Compound, Case, Method, Remark, "ICOHP(Cl-Hf), mean for added Cl bonded to 1 Hf [eV]", Mean chlorine–hafnium bond order (ICOBI) for added chlorine bound to 1 Hf
"amorphous HfO2 with 6.7 OH per nm², after adsorbing 1.7 HCl per nm²", 1.20 nm² cell, r2SCAN+rVV10, "a rebuilt layer, which a real surface needn't reach; from a provisional projection; one patch of a glass that a learned potential made", -4.14, 0.63